Within the study of doping limits (r²SCAN+rVV10, against HSE06's band edges), BaSrHgTe3 (Pnma, orthorhombic) is found to have a p-type doping limit relative to the valence band maximum of -0.08 eV and an n-type dopability limit below the conduction-band minimum (CBM) of 0.53 eV.
Ca4GeN4 (P-43n, cubic) was studied in the study of doping limits (r²SCAN, against HSE06's band edges), where its p-type doping limit relative to the valence band maximum equals 0.50 eV and its n-type dopability limit below the conduction-band minimum (CBM) equals 1.66 eV.
Cu3Ta7O19 (P63/m, hexagonal) was studied in the study of doping limits (r²SCAN, against HSE06's band edges), where its p-type doping limit relative to the valence band maximum equals 0.04 eV.
Ca2OsH6 (Fm-3m) was studied in the study of doping limits (r²SCAN, against HSE06's band edges), where its p-type doping limit relative to the valence band maximum equals 0.88 eV and its n-type dopability limit below the conduction-band minimum (CBM) equals -0.13 eV.
Within the study of doping limits (r²SCAN, against HSE06's band edges), BaLa2Se4 (I-42d) is found to have a p-type doping limit relative to the valence band maximum of 1.21 eV, an n-type dopability limit below the conduction-band minimum (CBM) of 0.11 eV and a larger of the doping-limit offsets E_C − E_lim(n) and E_lim(p) − E_V of 1.21 eV.
Ag3Mg2TaO6 (C2/m, monoclinic) was studied in the study of doping limits (r²SCAN, against HSE06's band edges), where its p-type doping limit relative to the valence band maximum equals 0.27 eV and its n-type dopability limit below the conduction-band minimum (CBM) equals 0.79 eV.
Mg3BN3 (P4/mmm, tetragonal) was studied in the study of doping limits (r²SCAN, against HSE06's band edges), where its p-type doping limit relative to the valence band maximum equals 0.10 eV and its n-type dopability limit below the conduction-band minimum (CBM) equals -0.79 eV.
Within the study of doping limits (r²SCAN, against HSE06's band edges), Mg3ZnTe4 (P-43m) is found to have a p-type doping limit relative to the valence band maximum of 0.55 eV, an n-type dopability limit below the conduction-band minimum (CBM) of 0.73 eV and a lower of the n-type and p-type doping limits of 0.55 eV.